Calculated properties

According to DD-PBE0 on HSE06 geometries, a fluorine interstitial complexed with a sulfur atom occupying an oxygen lattice site in monoclinic hafnium dioxide [P21/c] (charge 0, spin 1/2, on the O site with 3 Hf at a mean 2.08 Å, about C1 symmetry, nucleus: Hf with 6 O at 2.12 to 2.31 Å, 1 F at 2.24 Å and 1 S at 2.45 Å, 2.45 Å from the atom with the most spin) (remark: this charge is never the stable one; the isotropic part lacks core polarization) has an isotropic hyperfine coupling constant of ¹⁷⁷Hf of 16.5 MHz and a ¹⁷⁷Hf anisotropic hyperfine parameter b (A∥ = a + 2b) of 2.36 MHz.